First-principles data

When an H atom (neighbours In at 1.79 Å (which has 5 O), Zn at 1.95 Å (4 O); nearest O at 2.47 and 2.50 Å) at interstitial H (charge -1; as H on metal; nearest metals In at 1.8 Å, Zn at 2.0 Å, In at 2.8 Å, In at 2.9 Å and Ga at 2.9 Å) in amorphous In-Ga-Zn oxide (In:Ga:Zn = 2:1:1) is calculated with LAK on r2SCAN geometries (remark: such values missed their lab check, which had only other elements; a learned potential made the glass; usually not the lowest form at this charge), the C_Q(²H) is 0.066 MHz and the EFG tensor asymmetry is 0.12.